First-principles data

Task: estimate the HSE06 result for La on Zr's site next to W on Hf's site in HfZrO4 (Pc) (polar orthorhombic phase, Hf and Zr in alternate (001) planes, charge 0, spin 1/2, about C1 symmetry, nucleus: W with 7 O at 1.85 to 2.28 Å, part of the defect and with the most spin) (remark: transition-metal guests' couplings missed their lab check; the orbital term is left out, and may be large; the isotropic part lacks core polarization; in a test radical the isotropic part was over 25% off the all-electron value).
Answer: b(¹⁸³W) (hyperfine tensor with A∥ = a + 2b) -35.5 MHz